{"compound": "Au₂Cu (010) surface", "space_group": "No. 62", "system": "t_film = 6.0 Å", "method": "r2SCAN", "remark": "doubtful: it includes the strain energy of another functional's geometry", "surface energy [J/m2]": 1.17}
{"compound": "Pb2SnSTe2", "space_group": "P-3m1", "system": "Se substituting for S, 1 in 4", "method": "MS2", "remark": "doubtful: it includes the strain energy of another functional's geometry", "substitution energy [eV]": -0.04}
{"compound": "Bi₂AsSe", "space_group": "No. 166", "method": "SOGGA", "density of states within about 0.2 eV of the Fermi level [states/eV per atom]": 0.530, "mean Fermi velocity [10⁵ m/s]": 8.791}
{"compound": "SnGeS3", "space_group": "P21/c", "system": "sheet, 1 layer", "method": "rev-vdW-DF2", "electron effective mass [m_e]": 0.82}